r2SCAN gives C bound to the O vacancy in tetragonal iridium(IV) oxide (space group P4_2/mnm, no. 136) (carbon with 3 Ir and 1 O in its coordination shell) a lowest of the three local vibrational mode energies of C (host atoms fixed) of 70 meV, a ħω_2 of C in the frozen host (ω1 ≤ ω2 ≤ ω3) of 90 meV and a ħω_max of the three C modes (fixed host) of 112 meV.
r2SCAN gives interstitial C in TiB2 (space group P6/mmm) (another low site, C next to 2 B and 3 Ti, 1.61 Å from the nearest ideal B site) a lowest of the three local vibrational mode energies of C (host atoms fixed) of 80 meV, a ħω_2 of C in the frozen host (ω1 ≤ ω2 ≤ ω3) of 80 meV and a ħω_max of the three C modes (fixed host) of 109 meV.